DFT results

Calculations on MgMnTe2 (P-4m2) with DFT-HSE06 yield a net magnetic moment μ of 0.00 μB per atom.

Calculations on the manganese cobalt phosphide Mn3CoP4 (Pm, no. 6) with DFT-r2SCAN yield a net magnetic moment μ of 0.00 μB per atom.